Calculated properties

N in place of one Ti atom 0.2 Å below the TiN(100) surface, nitrogen relaxes away from the ideal site | r²SCAN+rVV10 on rescaled rev-vdW-DF2 geometries (remark: the same calculation in rev-vdW-DF2 missed its lab check on pure metals; metastable, as the impurity lies over 1 eV lower away from the site) | substitutional incorporation energy (N source: gaseous NH<sub>3</sub> minus 3/2 H<sub>2</sub>, Ti sink: crystalline Ti): 6.89 eV
Sn in place of one Al atom 4.3 Å below the Al/Rh-terminated RhAl(110) surface | RPBE on rescaled rev-vdW-DF2 geometries (remark: the same calculation in rev-vdW-DF2 missed its lab check on pure metals) | energy to substitute tin for aluminum, with solid α-tin and solid aluminum as reservoirs: 2.16 eV
Sb_Co defect 0.2 Å beneath the Al/Co-terminated (110) surface of CoAl, antimony relaxes away from the ideal site | r²SCAN+rVV10 on rescaled rev-vdW-DF2 geometries (remark: the same calculation in rev-vdW-DF2 missed its lab check on pure metals; the slab may have a lower magnetic state) | ΔE for host + SbH<sub>3</sub>(g) → host with Sb replacing one Co + 3/2 H<sub>2</sub>(g) + Co(s, ferromagnetic): -1.66 eV | segregation energy relative to the equivalent site 4.1 Å below the surface (negative if this site is favored): -5.15 eV
In-substituted IrSi(011) (Si-terminated, one Si → In, site depth 4.5 Å), lattice parameters b < a < c | BEEF-vdW on rescaled rev-vdW-DF2 geometries (remark: the same calculation in rev-vdW-DF2 missed its lab check on pure metals; a whole plane shifted sideways, so it may depend on the slab's size) | substitutional incorporation energy (In source: gaseous InH<sub>3</sub> minus 3/2 H<sub>2</sub>, Si sink: crystalline Si): 0.20 eV
As_Al in IrAl(110) (Al/Ir-terminated, site depth 4.4 Å) | rev-vdW-DF2 (remark: this method missed its lab check on pure metals) | substitutional incorporation energy (As source: gaseous AsH<sub>3</sub> minus 3/2 H<sub>2</sub>, Al sink: crystalline Al): 2.61 eV
Ge in place of one Si atom 3.5 Å below the Ni-terminated δ-Ni2Si(100) surface, axes b < a < c | rev-vdW-DF2 (remark: this method missed its lab check on pure metals; the clean slab may be magnetic) | substitution energy E<sub>sub</sub> (Ge on the Si site, elemental solid reference states): 0.74 eV
W-substituted RuAl(100) (Al-terminated, one Al → W, site depth 2.8 Å) | r²SCAN+rVV10 on rescaled rev-vdW-DF2 geometries (remark: the same calculation in rev-vdW-DF2 missed its lab check on pure metals) | substitution energy E<sub>sub</sub> (W on the Al site, elemental solid reference states): 0.61 eV | segregation energy relative to the equivalent site 5.8 Å below the surface (negative if this site is favored): 0.35 eV
P in place of one Zr atom 4.6 Å below the Si-terminated ZrSi2(021) surface, axes c < a < b, P relaxes off the site | rev-vdW-DF2 (remark: this method missed its lab check on pure metals; metastable, as a structure with a displaced host atom lies lower) | substitutional incorporation energy (P source: gaseous PH<sub>3</sub> minus 3/2 H<sub>2</sub>, Zr sink: crystalline Zr): 3.73 eV
Ag-substituted NiSi<sub>2</sub>(111) (Si-terminated, one Si → Ag, site depth 3.0 Å) | BEEF-vdW on rescaled rev-vdW-DF2 geometries (remark: the same calculation in rev-vdW-DF2 missed its lab check on pure metals) | substitution energy E<sub>sub</sub> (Ag on the Si site, elemental solid reference states): 0.73 eV | segregation energy relative to the equivalent site 4.6 Å below the surface (negative if this site is favored): 0.03 eV
Si in place of one Ta atom 3.3 Å below the Si-terminated TaSi2(10-12) surface | rev-vdW-DF2 (remark: this method missed its lab check on pure metals; metastable, as a structure with a displaced host atom lies lower) | substitution energy E<sub>sub</sub> (Si on the Ta site, elemental solid reference states): 3.46 eV | segregation energy relative to the equivalent site 4.2 Å below the surface (negative if this site is favored): -0.46 eV
substitutional Pt at a site 4.6 Å below the Mo(100) surface | rev-vdW-DF2 (remark: this method missed its lab check on pure metals) | substitution energy E<sub>sub</sub> (Pt on the Mo site, elemental solid reference states): 0.15 eV
one Ge atom filling a single Al vacancy in the top atomic layer of the Al-terminated (110) facet of Al<sub>3</sub>Ti | RPBE on rescaled rev-vdW-DF2 geometries (remark: the same calculation in rev-vdW-DF2 missed its lab check on pure metals) | substitution energy E<sub>sub</sub> (Ge on the Al site, elemental solid reference states): -0.45 eV | segregation energy relative to the equivalent site 5.4 Å below the surface (negative if this site is favored): -0.45 eV